Simulation summary

gas-phase dissociative electron attachment e⁻ + SiEtF3 → SiEtF2⁻ + F by B2GP-PLYP-D3(BJ)//ωB97X-D3(BJ) (remark: not checked against measurements) -> 0 K thermochemical threshold energy 5.45 eV
the gas-phase dissociative ionization e⁻ + CF3SO3H → CF3SO3 + H⁺ + 2 e⁻, parent molecule: trifluoromethanesulfonic acid by B2GP-PLYP-D3(BJ)//ωB97X-D3(BJ) (remark: not checked against measurements) -> 0 K thermochemical threshold energy 18.21 eV
gas-phase dissociative ionization e⁻ + MoCpF2 → MoCpF + F⁺ + 2 e⁻ by r²SCAN-D4//ωB97X-D3(BJ) (remark: not checked against measurements; a ground state's spin is unsure) -> 0 K thermochemical threshold energy 22.47 eV
reaction CF₃CH₂OH(g) + e⁻ → CF₃⁺(g) + CH₂OH(g) + 2e⁻, parent molecule: 2,2,2-trifluoroethanol by CCSD(T)//ωB97X-D3(BJ) -> 0 K thermochemical threshold energy 13.15 eV
gas-phase electron-impact dissociative ionization e + BH(AsH₃) → B(AsH₃)⁺ + H + 2e by r²SCAN-D4//ωB97X-D3(BJ) (remark: not checked against measurements; a ground state's spin is unsure; a species has a lower, rearranged form; the neutral has a lower form) -> 0 K thermochemical threshold energy 10.92 eV
PO₂ + I⁺ + 2e⁻ channel in the electron ionization of gas-phase PO₂I by ωB97M-V//ωB97X-D3(BJ) (remark: not checked against measurements) -> 0 K thermochemical threshold energy 12.43 eV
the gas-phase dissociative ionization e⁻ + ZrHF2 → ZrHF + F⁺ + 2 e⁻ by CCSD(T)//ωB97X-D3(BJ) (remark: not checked against measurements) -> 0 K thermochemical threshold energy 24.34 eV
MoI₃⁻ formation by electron attachment to gas-phase MoI₄ with loss of a neutral iodine atom by PBE0-D3(BJ)//ωB97X-D3(BJ) (remark: not checked against measurements) -> 0 K thermochemical threshold energy -0.60 eV
production of CHF₂⁻ plus CF₃CH₂OCF₂ by dissociative attachment of a free electron to vapor-phase CF₃CH₂OCF₂CHF₂, parent molecule: 1,1,2,2-tetrafluoroethyl 2,2,2-trifluoroethyl ether by B2GP-PLYP-D3(BJ)//ωB97X-D3(BJ) (remark: not checked against measurements) -> 0 K thermochemical threshold energy 3.29 eV
gas-phase dissociative electron attachment e⁻ + InHEt2 → InHEt⁻ + C2H5 by ωB97M-V//ωB97X-D3(BJ) (remark: not checked against measurements) -> 0 K thermochemical threshold energy 1.19 eV
gas-phase ion-pair formation e⁻ + GeCl3(OiPr) → GeCl2(OiPr)⁺ + Cl⁻ + e⁻ by PBE0-D3(BJ)//ωB97X-D3(BJ) (remark: not checked against measurements) -> 0 K thermochemical threshold energy 8.13 eV
gas-phase ion-pair formation e⁻ + TiF4(thf) → TiF3(thf)⁺ + F⁻ + e⁻, thf: tetrahydrofuran by ωB97M-V//ωB97X-D3(BJ) (remark: not checked against measurements) -> 0 K thermochemical threshold energy 8.74 eV
gas-phase dissociative ionization e⁻ + Mo(NtBu)2(OH) → Mo(NtBu)(OH)⁺ + NtBu + 2 e⁻ by r²SCAN-D4//ωB97X-D3(BJ) (remark: not checked against measurements) -> 0 K thermochemical threshold energy 11.35 eV
the gas-phase ion-pair formation e⁻ + CFClBr → CFCl⁺ + Br⁻ + e⁻ by ωB97M-V//ωB97X-D3(BJ) (remark: not checked against measurements) -> 0 K thermochemical threshold energy 8.62 eV
gas-phase dissociative electron attachment e⁻ + CoH(chd) → CoH⁻ + chd, chd: 1,3-cyclohexadiene by PBE0-D3(BJ)//ωB97X-D3(BJ) (remark: not checked against measurements; a ground state's spin is unsure) -> 0 K thermochemical threshold energy 1.08 eV
electron-induced heterolytic cleavage SiH₂ClBr → SiH₂Br⁺ + Cl⁻ in the gas phase by B2GP-PLYP-D3(BJ)//ωB97X-D3(BJ) (remark: not checked against measurements) -> 0 K thermochemical threshold energy 8.81 eV